According to r2SCAN meta-GGA, CaYPt(201) (No. 62) has a work function Φ of 2.76 eV.
At the r²SCAN+rVV10 level, Bi12Se19(0001) (No. 166) shows a work function Φ of 5.81 eV.
At the r2SCAN meta-GGA level, MgCoGa2(011) (No. 62) (spin-restricted) shows a work function Φ of 3.80 eV.
According to r2SCAN meta-GGA, WNiPt(100) (No. 15) (spin-restricted) has a work function Φ of 5.18 eV.
According to r2SCAN meta-GGA, BaRh2Sn(0001) (No. 194) has a work function Φ of 1.67 eV.
According to r2SCAN meta-GGA, eta-Ta2N3(013) has a work function Φ of 4.23 eV.
At the r2SCAN meta-GGA level, the (110) surface of TaNb2O6 (P42/mnm) shows a work function Φ of 3.88 eV.
According to r2SCAN meta-GGA, La5RhSn4(010) (No. 63) has a work function Φ of 2.47 eV.
According to r2SCAN meta-GGA, the (130) surface of SrCe2O4 (Cmcm) has a work function Φ of 2.15 eV.
At the r²SCAN+rVV10 level, Ge2Te2Se(150) (No. 36) shows a work function Φ of 5.07 eV.
According to r2SCAN meta-GGA, the (11-22) surface of Mg2Cu3Ge (P63/mmc) has a work function Φ of 4.21 eV.
At the r²SCAN+rVV10 level, NiIrSn2(010) (No. 58) (spin-restricted) shows a work function Φ of 4.35 eV.
At the r2SCAN meta-GGA level, the (111) surface of Ca3SbN (Cmcm) shows a work function Φ of 2.48 eV.
According to r2SCAN meta-GGA, Ti7C6(0001) (No. 166) has a work function Φ of 3.65 eV.
At the r2SCAN meta-GGA level, Ti2TcFe(114) (No. 123) shows a work function Φ of 3.83 eV.
According to r2SCAN meta-GGA, the (110) surface of Ta5W2C5 (I4/mmm) has a work function Φ of 4.07 eV.
According to r2SCAN meta-GGA, the (210) surface of Mg2CuZn3 (P4332) has a work function Φ of 4.04 eV.
At the r2SCAN meta-GGA level, Sc2Zr2N3(31-1) (No. 12) shows a work function Φ of 2.90 eV.
At the r2SCAN meta-GGA level, K2Ta5N8(001) (No. 10) shows a work function Φ of 2.74 eV.
According to r2SCAN meta-GGA, the (110) surface of ZrOs (Pm-3m) has a work function Φ of 4.34 eV.
At the r2SCAN meta-GGA level, the (010) surface of HfW2B3 (Cmcm) shows a work function Φ of 3.87 eV.
According to r²SCAN+D4, Sc2TaS6(11-29) (No. 148) has a work function Φ of 6.37 eV.
According to DFT (PBEsol), BaPdSi(100) (No. 198) has a work function Φ of 3.05 eV.
At the r²SCAN+rVV10 level, the (11-1) surface of Sr2Pd2In (C2/c) shows a work function Φ of 3.04 eV.
At the r2SCAN meta-GGA level, HfReN3(011) (No. 63) shows a work function Φ of 4.90 eV.
At the r2SCAN meta-GGA level, the (100) surface of NbFeSi2 (Pbam) shows a work function Φ of 4.13 eV.
At the r2SCAN meta-GGA level, Mo9Zn7Al20(100) (No. 12) shows a work function Φ of 4.47 eV.
According to r²SCAN+rVV10, ZrTiBi(110) (No. 139) has a work function Φ of 3.31 eV.
At the r2SCAN meta-GGA level, VW4Ge2Si(101) (No. 140) shows a work function Φ of 4.60 eV.
At the r2SCAN meta-GGA level, Ba2ZrTaO6(111) (No. 225) shows a work function Φ of 3.20 eV.
According to r²SCAN+rVV10, CsLi3Ba4As3(0001) (No. 187) has a work function Φ of 2.01 eV.
According to r²SCAN+rVV10, Lu3Zr2Bi3(0001) (No. 193) has a work function Φ of 3.22 eV.